Simulation summary

NaCl-type scandium antimonide / PBEsol, fully quasi-harmonic / PBEsol orientation-averaged coefficient of linear thermal expansion α at 300 K in the full quasiharmonic approximation 11.2 10⁻⁶/K
SrAg2Si2 (strontium silver silicide) [I4/mmm] / PBEsol, fully quasi-harmonic / PBEsol orientation-averaged coefficient of linear thermal expansion α at 300 K in the full quasiharmonic approximation 16.7 10⁻⁶/K